DFT results

Si dangling bond (backed by two N and one O) with added SH near the interface of Si4O5N2 on Si(001), distance from interface 1 into the amorphous Si$_4$O$_5$N$_2$: 1.9 Å by DFT-r2SCAN (remark: one site in one model; this method missed its lab check) => S-H bond length, charge state 0 1.347 Å, sulfur–hydrogen harmonic stretching wavenumber, charge state 0 2648 cm^-1, anharmonic S-H stretch wavenumber, charge state 0 2550 cm^-1, harmonic ν(S-D) at q = 0 1901 cm^-1, anharmonically corrected S-D stretch wavenumber for charge state 0 1851 cm^-1
Si dangling bond (backed by two O and one Si) with added SH near the interface of SiO2 on Si(110), distance from interface 1 into the amorphous SiO$_2$: 1.4 Å by DFT-r2SCAN (remark: one site in one model; this method missed its lab check) => S-H bond length, charge state 0 1.343 Å, sulfur–hydrogen harmonic stretching wavenumber, charge state 0 2681 cm^-1, anharmonic S-H stretch wavenumber, charge state 0 2589 cm^-1, harmonic ν(S-D) at q = 0 1925 cm^-1, anharmonically corrected S-D stretch wavenumber for charge state 0 1877 cm^-1